First-principles data

At the HSE06-D3(BJ)//r²SCAN+rVV10 level, the reaction O-[C3H9Si]* + Ru(EtCp)2 → O-Ru(EtCp)* + [C3H9Si]EtCp (Ru(EtCp)2 = bis(ethylcyclopentadienyl)ruthenium) at a full inhibitor layer of (dimethylamino)trimethylsilane (bound by SiMe3(NMe2) + H* → SiC3H9* + C2H7N; 2.3 per nm²), less one molecule per cell, on hydroxylated rutile SnO2(110), with 4.7 terminal OH and 4.7 bridging OH per nm² (1.29 nm² cell) (remark: not checked against measurements; a product has no bond to the surface, and might desorb; its electronic state is in doubt; may be too low, as electrons probably enter the slab's coarsely sampled conduction band; other bonds change too; sensitive to the slab's thickness) shows a reaction energy (from the separated reactants to the separated products) of 4.94 eV.